At the HSE06 on r2SCAN geometries level, an O atom (bonded to 1 Ga and 3 Zn; 3.06 Å from the defect) at an O vacancy holding one H (charge -1; as H on metal; the missing O was bonded to 2 Ga and 1 Zn; nearest metals Ga at 1.5 Å, Ga at 1.6 Å, Zn at 2.0 Å, Ga at 3.5 Å and Zn at 3.5 Å) in amorphous In-Ga-Zn oxide (In:Ga:Zn = 1:3:2) (remark: such values missed their lab check; a learned potential made the glass; metals trap two of the electrons, and in HSE06 such forms are almost never as stable as charge +1; the sign means little, as η is near 1) shows a ¹⁷O quadrupolar coupling constant C_Q of 2.93 MHz.
At the HSE06 on r2SCAN geometries level, an O atom (bonded to 2 Ga; 3.69 Å from the defect) at an O vacancy holding one H (charge +1; as H on metal; the missing O was bonded to 3 Ga; nearest metals Ga at 1.8 Å, Ga at 2.3 Å, Ga at 3.1 Å, Zn at 3.1 Å and Ga at 3.5 Å) in non-crystalline Ga-Zn oxide of metal composition Ga:Zn = 5:1 (remark: such values missed their lab check; a learned potential made the glass) shows a ¹⁷O quadrupolar coupling constant C_Q of -5.53 MHz.
According to r2SCAN, an O atom (bonded to 2 Ga and 1 Zn; 3.11 Å from the defect) at interstitial H (charge -1; as a hydroxyl; nearest metals Ga at 2.4 Å, Ga at 2.7 Å, In at 2.8 Å, In at 3.0 Å and Ga at 3.1 Å) in amorphous indium gallium zinc oxide with an atomic ratio of In:Ga:Zn = 1:4:1 (remark: such values missed their lab check; a learned potential made the glass; metals trap two of the electrons, and in HSE06 such forms are almost never as stable as charge +1) has a ¹⁷O quadrupolar coupling constant C_Q of 4.91 MHz and an EFG asymmetry parameter η of 0.49.
According to HSE06 on r2SCAN geometries, an O atom (bonded to 2 In and 2 Zn; 3.50 Å from the defect) at an O vacancy (charge +2; the missing O was bonded to 1 In and 3 Zn; nearest metals Zn at 1.9 Å, Zn at 2.3 Å, In at 2.3 Å, Zn at 2.6 Å and Zn at 2.9 Å) in non-crystalline In-Zn oxide of metal composition In:Zn = 1:2 (remark: such values missed their lab check; a learned potential made the glass) has a ¹⁷O quadrupolar coupling constant C_Q of -1.63 MHz.
According to LAK on r2SCAN geometries, an O atom (bonded to 2 In and 1 Ga; 2.44 Å from the defect) at an O vacancy holding one H (charge -1; as H on metal; the missing O was bonded to 4 In; nearest metals In at 2.1 Å, In at 2.1 Å, In at 2.5 Å, In at 2.6 Å and In at 2.8 Å) in amorphous indium gallium zinc oxide with an atomic ratio of In:Ga:Zn = 3:1:1 (remark: such values missed their lab check; a learned potential made the glass; it may ionize in a larger cell; metals trap two of the electrons, and in HSE06 such forms are almost never as stable as charge +1) has a ¹⁷O quadrupolar coupling constant C_Q of 4.59 MHz.
According to r2SCAN, an O atom (bonded to 2 In and 2 Ga; 2.90 Å from the defect) at an O vacancy holding two H (charge +2; as one H on metal and a hydroxyl; the missing O was bonded to 2 In and 1 Zn; nearest metals In at 1.8 Å, Zn at 2.5 Å, Zn at 2.7 Å, In at 2.8 Å and Zn at 3.2 Å) in amorphous indium gallium zinc oxide with an atomic ratio of In:Ga:Zn = 2:1:2 (remark: such values missed their lab check; a learned potential made the glass; the structure isn't a minimum in HSE06; includes a lasting rearrangement of the glass) has a ¹⁷O quadrupolar coupling constant C_Q of 2.52 MHz and an EFG asymmetry parameter η of 0.52.
At the HSE06 on r2SCAN geometries level, an O atom (bonded to 3 Ga; 2.56 Å from the defect) at an O vacancy holding one H (charge -1; as H on metal; the missing O was bonded to 1 In and 2 Ga; nearest metals Ga at 1.6 Å, Ga at 2.0 Å, In at 2.2 Å, Ga at 3.3 Å and Ga at 3.3 Å) in non-crystalline In-Ga oxide of metal composition In:Ga = 1:5 (remark: such values missed their lab check; a learned potential made the glass; metals trap two of the electrons, and in HSE06 such forms are almost never as stable as charge +1) shows a ¹⁷O quadrupolar coupling constant C_Q of 5.03 MHz.
At the LAK on r2SCAN geometries level, an O atom (bonded to 2 In and 1 Zn; to 3 In and 1 Zn without the defect; 1.60 Å from the defect) at an O vacancy (charge +2; the missing O was bonded to 3 In and 1 Zn; nearest metals In at 2.3 Å, In at 2.5 Å, In at 2.6 Å, In at 2.8 Å and Zn at 2.9 Å) in non-crystalline In-Zn oxide of metal composition In:Zn = 2:1 (remark: such values missed their lab check; a learned potential made the glass; includes a lasting rearrangement of the glass) shows a ¹⁷O quadrupolar coupling constant C_Q of -4.46 MHz.
According to HSE06 on r2SCAN geometries, an O atom (bonded to 1 In and 2 Ga; 2.74 Å from the defect) at an O vacancy (charge 0; the missing O was bonded to 2 In and 2 Ga; nearest metals Ga at 1.7 Å, Ga at 1.8 Å, In at 2.0 Å, In at 2.4 Å and In at 3.5 Å) in amorphous indium gallium zinc oxide with an atomic ratio of In:Ga:Zn = 3:2:1 (remark: such values missed their lab check; a learned potential made the glass; includes a lasting rearrangement of the glass) has a ¹⁷O quadrupolar coupling constant C_Q of 5.03 MHz.
At the r2SCAN with semicore states level, an O atom (bonded to 3 In and 1 Ga at 1.89 to 2.28 Å) in non-crystalline In-Ga oxide of metal composition In:Ga = 2:1 (melt-quench model no. 8, without defects) (remark: such values missed their lab check; a learned potential made the glass) shows a ¹⁷O quadrupolar coupling constant C_Q of 2.86 MHz.
At the LAK on r2SCAN geometries level, an O atom (bonded to 1 In and 3 Ga; 2.69 Å from the defect) at interstitial H (charge -1; as a hydroxyl; nearest metals Ga at 2.5 Å, Ga at 2.5 Å, Ga at 2.5 Å, Ga at 2.6 Å and In at 2.8 Å) in amorphous In-Ga oxide (In:Ga = 1:2) (remark: such values missed their lab check; a learned potential made the glass; metals trap two of the electrons, and in HSE06 such forms are almost never as stable as charge +1; includes a lasting rearrangement of the glass) shows a ¹⁷O quadrupolar coupling constant C_Q of 1.98 MHz.
According to HSE06 on r2SCAN geometries, an O atom (bonded to 2 In and 1 Ga; 3.20 Å from the defect) at an O vacancy with one H 3.5 Å away (charge -1; as H on metal; the missing O was bonded to 2 In and 1 Ga; the metals nearest to the vacant site are In at 1.7 Å, In at 1.8 Å, In at 2.1 Å, In at 3.0 Å and In at 3.6 Å) in amorphous indium gallium zinc oxide with an atomic ratio of In:Ga:Zn = 4:1:1 (remark: such values missed their lab check; a learned potential made the glass; it may ionize in a larger cell; metals trap two of the electrons, and in HSE06 such forms are almost never as stable as charge +1) has a ¹⁷O quadrupolar coupling constant C_Q of 4.80 MHz.
At the LAK on r2SCAN geometries level, an O atom (bonded to 2 Ga and 1 Zn; 3.25 Å from the defect) at an O vacancy holding one H (charge +1; as H on metal; the missing O was bonded to 1 Ga and 3 Zn; nearest metals Ga at 1.8 Å, Zn at 2.3 Å, Zn at 2.4 Å, Zn at 2.5 Å and Zn at 3.6 Å) in amorphous Ga-Zn oxide (Ga:Zn = 1:2) (remark: such values missed their lab check; a learned potential made the glass; the sign means little, as η is near 1) shows a ¹⁷O quadrupolar coupling constant C_Q of 3.93 MHz.
At the r2SCAN level, an O atom (bonded to 1 In and 3 Zn; 3.38 Å from the defect) at an O vacancy (charge 0; the missing O was bonded to 2 In and 1 Zn; nearest metals In at 2.0 Å, In at 2.1 Å, Zn at 2.6 Å, Zn at 2.8 Å and Zn at 3.4 Å) in non-crystalline In-Zn oxide of metal composition In:Zn = 1:3 (remark: such values missed their lab check; a learned potential made the glass; it may ionize in a larger cell) shows a ¹⁷O quadrupolar coupling constant C_Q of 3.10 MHz and an EFG asymmetry parameter η of 0.35.
At the r2SCAN with semicore states level, an O atom (bonded to 4 In at 2.08 to 2.29 Å) in amorphous In-Zn oxide (In:Zn = 5:1) (defect-free, quenched sample 7) (remark: such values missed their lab check; a learned potential made the glass) shows a ¹⁷O quadrupolar coupling constant C_Q of 1.96 MHz.
According to HSE06 on r2SCAN geometries, an O atom (bonded to 2 In and 2 Zn; 3.01 Å from the defect) at an O vacancy (charge +2; the missing O was bonded to 1 In and 3 Zn; nearest metals Zn at 2.2 Å, In at 2.2 Å, Zn at 2.3 Å, Zn at 2.3 Å and In at 2.8 Å) in amorphous In-Ga-Zn oxide (In:Ga:Zn = 5:1:3) (remark: such values missed their lab check; a learned potential made the glass) has a ¹⁷O quadrupolar coupling constant C_Q of -2.18 MHz.
According to r2SCAN, an O atom (bonded to 1 Ga and 2 Zn; 3.40 Å from the defect) at an O vacancy (charge 0; the missing O was bonded to 2 Ga and 1 Zn; nearest metals Ga at 1.5 Å, Ga at 1.6 Å, Zn at 2.3 Å, Zn at 3.3 Å and Ga at 3.6 Å) in non-crystalline Ga-Zn oxide of metal composition Ga:Zn = 1:1 (remark: such values missed their lab check; a learned potential made the glass; the sign means little, as η is near 1) has a ¹⁷O quadrupolar coupling constant C_Q of 4.41 MHz and an EFG asymmetry parameter η of 0.91.
At the LAK on r2SCAN geometries level, an O atom (bonded to 4 In; 3.92 Å from the defect) at an O vacancy holding one H (charge +1; as H on metal; the missing O was bonded to 4 In; nearest metals In at 2.0 Å, In at 2.3 Å, In at 2.4 Å, In at 2.8 Å and In at 4.0 Å) in amorphous In2O3 (a-In2O3) (remark: such values missed their lab check; a learned potential made the glass) shows a ¹⁷O quadrupolar coupling constant C_Q of -3.95 MHz.
At the r2SCAN level, an O atom (bonded to 1 Ga and 2 Zn; 2.77 Å from the defect) at an O vacancy with one H 2.3 Å away (charge -1; as H on metal; the missing O was bonded to 1 Ga and 3 Zn; the metals nearest to the vacant site are Zn at 1.3 Å, Ga at 1.5 Å, Zn at 2.0 Å, Zn at 2.4 Å and Zn at 3.5 Å) in non-crystalline Ga-Zn oxide of metal composition Ga:Zn = 1:5 (remark: such values missed their lab check; a learned potential made the glass; metals trap two of the electrons, and in HSE06 such forms are almost never as stable as charge +1) shows a ¹⁷O quadrupolar coupling constant C_Q of 4.52 MHz and an EFG asymmetry parameter η of 0.72.
At the HSE06 on r2SCAN geometries level, an O atom (bonded to 1 Ga and 2 Zn; 3.21 Å from the defect) at an O vacancy holding one H (charge +1; as H on metal; the missing O was bonded to 2 Ga and 1 Zn; nearest metals Zn at 1.7 Å, Ga at 1.8 Å, Ga at 3.1 Å, Ga at 3.3 Å and Ga at 3.3 Å) in non-crystalline Ga-Zn oxide of metal composition Ga:Zn = 2:1 (remark: such values missed their lab check; a learned potential made the glass) shows a ¹⁷O quadrupolar coupling constant C_Q of -3.88 MHz.
At the r2SCAN with semicore states level, an O atom (bonded to 1 In and 3 Zn at 1.94 to 2.27 Å) in amorphous indium gallium zinc oxide with an atomic ratio of In:Ga:Zn = 2:1:3 (melt-quench model no. 3, without defects) (remark: such values missed their lab check; a learned potential made the glass) shows a ¹⁷O quadrupolar coupling constant C_Q of 1.03 MHz.
At the r2SCAN with semicore states level, an O atom (bonded to 2 In and 2 Ga at 1.83 to 2.37 Å) in non-crystalline In-Ga oxide of metal composition In:Ga = 3:1 (melt-quench model no. 5, without defects) (remark: such values missed their lab check; a learned potential made the glass; the sign means little, as η is near 1) shows a ¹⁷O quadrupolar coupling constant C_Q of -2.92 MHz.
At the LAK on r2SCAN geometries level, an O atom (bonded to 3 Ga; 3.60 Å from the defect) at interstitial H (charge -1; as a hydroxyl; nearest metals Ga at 2.5 Å, Ga at 2.5 Å, Ga at 2.7 Å, Ga at 3.2 Å and Ga at 3.2 Å) in amorphous Ga2O3 (a-Ga2O3) (remark: such values missed their lab check; a learned potential made the glass; metals trap two of the electrons) shows a ¹⁷O quadrupolar coupling constant C_Q of 5.82 MHz.
At the r2SCAN level, an O atom (bonded to 4 In; 2.49 Å from the defect) at interstitial H (charge +1; as a hydroxyl; nearest metals In at 2.6 Å, In at 2.6 Å, Zn at 2.7 Å, Zn at 2.7 Å and In at 3.0 Å) in amorphous indium gallium zinc oxide with an atomic ratio of In:Ga:Zn = 5:1:6 (remark: such values missed their lab check; a learned potential made the glass) shows a ¹⁷O quadrupolar coupling constant C_Q of -1.50 MHz and an EFG asymmetry parameter η of 0.29.